First-principles data

Within PBEsol ΔSCF on r2SCAN+rVV10 geometries, a surface Y atom (bonded to 5 O, and to 2 C of the adsorbate; 1.6 Å below the adsorbate-free surface's top heavy atom) beside the adsorbed product of the step OH* + aniline → NHPh* + H2O on hydroxylated bixbyite Y2O3(111), with 3.1 bridging OH per nm² (coverage 0.52 per nm²) (remark: its lab check passed, but had no case like this; the product may have lower forms; less sure for a transition metal in a compound) is found to have a core-level Y 3d5/2 binding-energy shift (relative to the substrate's own line) of 0.17 eV.